Formula; Symmetry; System; Theory; Result
iron hafnium silicide (Fe4HfSi3); P4/mmm, tetragonal; -3% equibiaxial strain in (001); SCAN; "energy relative to the unstrained cell 37.49 meV/atom; mean in-plane stress, positive in tension -16.66 GPa"
MgHg4S4Se; R3m; +1.6% biaxial strain in the (0001) plane; DFT-PBEsol; "energy relative to the unstrained cell 3.815 meV/atom; mean in-plane stress, positive in tension 1.495 GPa"
In4Al3As2Sb5; R3m, rhombohedral; under uniaxial strain of +1% in the [0001] direction; MACE-MPA-0 (machine-learned potential); "energy relative to the unstrained cell 0.704 meV/atom; uniaxial stress, positive in tension 0.715 GPa"
Tl3In2Cl2Br3; Cm, monoclinic; +1.2% equibiaxial strain in (001); DFT (LDA); "energy relative to the unstrained cell 0.611 meV/atom; mean in-plane stress, positive in tension 0.257 GPa"
palmierite-type Ba3Nb2O8; R-3m, rhombohedral; -3% equibiaxial strain in (10-10); DFT-PBEsol; "energy relative to the unstrained cell 14.94 meV/atom; mean in-plane stress, positive in tension -4.770 GPa"
ThTlInF6; P-6; -1.5% biaxial strain in the (0001) plane; DFT-r2SCAN; "energy relative to the unstrained cell 2.437 meV/atom; mean in-plane stress, positive in tension -1.534 GPa"
Si; Ia-3, cubic; -0.8% equibiaxial strain in (001); DFT-r2SCAN; "energy relative to the unstrained cell 1.667 meV/atom; mean in-plane stress, positive in tension -1.838 GPa"
HgTl2PbCl4; C2/m; -3% biaxial strain in the (100) plane, other dimensions held; DFT-r2SCAN; "energy relative to the unstrained cell 9.406 meV/atom; mean in-plane stress, positive in tension -1.764 GPa"
ZrNbSb; I4/mmm; +2% biaxial strain in the (100) plane; PET-MAD-S 1.6 (machine-learned potential); "energy relative to the unstrained cell 3.324 meV/atom; mean in-plane stress, positive in tension 1.353 GPa"
Ti2Sn2Te3SSe4; P1, triclinic; under +2.4% shear between [010] and [001]; optPBE-vdW; "energy relative to the unstrained cell 0.586 meV/atom; shear stress 0.239 GPa"
galena (PbS); Fm-3m; +1% uniaxial strain along [110], other dimensions held; optB88-vdW; "energy relative to the unstrained cell 0.764 meV/atom; uniaxial stress, positive in tension 0.864 GPa"
AuIn3As2Te2; P-4m2, tetragonal; under +6.75% shear between [110] and [001]; r2SCAN+SOC; "energy relative to the unstrained cell 12.21 meV/atom; shear stress 1.888 GPa"